We ran DFT (r2SCAN) on orthorhombic GaAu₁₄Ag (space group Amm2) and found that its Ag 4d contribution to N(EF) in states per eV per Ag atom is 0.053, its Au 5d contribution to N(EF) in states per eV per Au atom is 0.10, its Ga 4s contribution to N(EF) in states per eV per Ga atom is 0.12 and its Ga 4p contribution to N(EF) in states per eV per Ga atom is 0.51.
We ran r2SCAN+rVV10 on the 119Sn Mössbauer effect in rhombohedral ordered Sn₀.₅Ge₀.₅Sb (space group R-3m) and found that its Sn isomer shift δ (vs. CaSnO₃ or SnO₂) is 2.46 mm/s, its ΔEQ(Sn) is 0.09 mm/s, its electric field gradient Vzz at Sn is -1.11 ×10²¹ V/m² and its Sn quadrupolar asymmetry parameter ηQ is 0.00.
We ran r2SCAN+U+rVV10 on V2O3(OH)2 (space group C2/m) and found that its second-order elastic constant C46 is -3.3 GPa.
We ran DFT (r2SCAN) on cubic Zn₃RuSr (space group Pm-3m) and found that its CIE 1976 lightness is 61, its color coordinate a* is -8, its CIELAB yellow-blue coordinate b* is -17 and its chroma C* is 19.